DFT-HSE06 gives tetragonal AgNaF4 (I4/mcm) a calculated bandgap of 3.5 eV. r²SCAN+rVV10 gives orthorhombic Ga3Y2Ge3 (Amm2) an enthalpy of formation of -0.4 eV atom⁻¹.